When Re2MgBa2N6 (space group R-3m, No. 166) is calculated with r2SCAN, the mean Bader basin volume (Ba) is 26.3 Å³, the mean Bader basin volume (Mg) is 5.0 Å³, the mean Bader basin volume (Re) is 15.1 Å³ and the mean Bader basin volume (N) is 17.6 Å³. When Ti4Ni3Ru (space group P4/mmm) is calculated with r2SCAN, the largest spin moment within a sphere is 0.63 μB.